Simulation summary

An O atom (bonded to 3 In; 2.74 Å from the defect) at interstitial H (charge -1; as H on metal; nearest metals In at 1.8 Å, In at 1.9 Å, Zn at 2.8 Å, Zn at 3.0 Å and Zn at 3.3 Å) in amorphous InGaZnO4 of low density (5.24 g/cm³) was studied in HSE06 on r2SCAN geometries (remark: such values missed their lab check; a learned potential made the glass; usually not the lowest form at this charge; includes a lasting rearrangement of the glass), where its NQCC C_Q for ¹⁷O equals 5.21 MHz.